We ran ωB97M-V//ωB97X-D3(BJ) on the gas-phase dissociation ZrCl2(OH)2⁺ → ZrCl(OH)2⁺ + Cl (remark: not checked against measurements) and found that its E$_{diss}$ at 0 K is 1.40 eV. We ran ωB97M-V//ωB97X-D3(BJ) on gas-phase PF$_{3}$ elimination from IrH(PF$_{3}$)⁻ yielding IrH⁻ (remark: not checked against measurements; includes a large, rough spin-orbit shift) and found that its E$_{diss}$ at 0 K is 3.21 eV. We ran ωB97M-V//ωB97X-D3(BJ) on gas-phase NH$_{2}$ elimination from SnCl(NH$_{2}$)$_{2}$⁻ yielding SnCl(NH$_{2}$)⁻ (remark: not checked against measurements) and found that its E$_{diss}$ at 0 K is 3.11 eV. When the gas-phase dissociation CF3C≡CF⁻ → CF3⁻ + C2F (parent molecule: tetrafluoropropyne) is calculated with ωB97M-V//ωB97X-D3(BJ) (remark: not checked against measurements), the E$_{diss}$ at 0 K is 4.32 eV.